DFT results

revPBE predicts that YInScAlN4 (space group P2/m) (remark: doubtful: it includes the strain energy of another functional's geometry) has an energy of mixing from Y2ScAlN4 and In2ScAlN4 in the P2/m structure of -30.87 meV/atom.